DFT results

crystal, symmetry, functional, remark, theoretical band-gap energy [eV], lab value
TiTaAu4, No. 123, r2SCAN, -, 0.00, -
AgB3O5, No. 33, HSE06, -, 4.52, -
C6H16F6N2OTi, No. 2, HSE06, -, 6.19, -
Ta5Ge3, P63/mcm, r2SCAN, -, 0.00, "Ta5Ge3 (phase not stated): band gap = 0 eV (metallic, no gap)"
InGaTeSe, No. 156, r2SCAN+rVV10, -, 0.30, -
CsBiMn2Br8, R32, HSE06, -, 3.23, -
KZnFeF6, No. 74, HSE06, -, 4.47, -
RaV(PO4)2, No. 12, HSE06, -, 3.03, -
C9H10HoNO9, No. 2, HSE06, 4f levels left out, 3.73, -
BaMgAg2Zn, No. 44, r2SCAN, -, 0.00, -
NH4AuWSe4, No. 82, HSE06, -, 1.68, -
Li4Ni5O10, No. 2, HSE06, -, 2.06, -
BaLaON, No. 26, HSE06, -, 1.75, -
MoTeSe, No. 187, HSE06, -, 0.79, -
Li2CePrO2Te2, No. 99, HSE06, 4f levels left out, 2.71, -
AgMnPtO6, No. 15, HSE06, -, 0.00, -